Simulation summary

Task: estimate the SevenNet-l3i5 (machine-learned potential) result for Nb2TaMo (space group Fm-3m).
Answer: polycrystalline longitudinal sound velocity 4.635 km/s, polycrystalline transverse sound velocity 1.428 km/s and Debye temperature Θ_D from the average sound velocity 186.4 K

Task: estimate the r2SCAN result for Y2CoNi (space group P4/mmm).
Answer: polycrystalline longitudinal sound velocity 4.784 km/s, polycrystalline transverse sound velocity 2.724 km/s and Debye temperature Θ_D from the average sound velocity 336.0 K

Task: estimate the PET-MAD-S 1.6 (machine-learned potential) result for Hf3TaC4 (space group Pm-3m).
Answer: polycrystalline longitudinal sound velocity 5.933 km/s, polycrystalline transverse sound velocity 3.598 km/s and Debye temperature Θ_D from the average sound velocity 516.0 K

Task: estimate the PBEsol result for Pt3CuNi4 (space group Pmm2).
Answer: polycrystalline longitudinal sound velocity 4.877 km/s, polycrystalline transverse sound velocity 2.400 km/s and Debye temperature Θ_D from the average sound velocity 346.2 K

Task: estimate the r2SCAN result for Tl3PoF (space group Pm-3m).
Answer: polycrystalline longitudinal sound velocity 2.269 km/s, polycrystalline transverse sound velocity 1.186 km/s and Debye temperature Θ_D from the average sound velocity 127.1 K

Task: estimate the PBEsol result for FeRuPtAu5 (space group Pmm2).
Answer: polycrystalline longitudinal sound velocity 3.770 km/s, polycrystalline transverse sound velocity 1.542 km/s and Debye temperature Θ_D from the average sound velocity 207.3 K

Task: estimate the PBEsol result for Ni3Co2 (space group Cmmm) (in the unit cell of Rh3Co2).
Answer: polycrystalline longitudinal sound velocity 4.203 km/s, polycrystalline transverse sound velocity 2.184 km/s and Debye temperature Θ_D from the average sound velocity 313.9 K

Q: What does PET-OMat-S (machine-learned potential) give for Co4P6N12O (space group I-43m) (remark: not the ground state)?
A: The polycrystalline longitudinal sound velocity is 8.147 km/s, the polycrystalline transverse sound velocity is 4.479 km/s and the Debye temperature Θ_D from the average sound velocity is 658.8 K.